Computed values

1. PtS2Cl6 (space group P-1): r2SCAN+D3(BJ) lowest optical phonon at the zone centre (negative if imaginary) 60.63 cm⁻¹
2. YAlO2S (space group P4mm): DFT-PBEsol lowest optical phonon at the zone centre (negative if imaginary) 206.2 cm⁻¹, mean electronic relative permittivity 4.668, long-wavelength refractive index (mean over directions) 2.160, birefringence (extraordinary less ordinary index) -0.013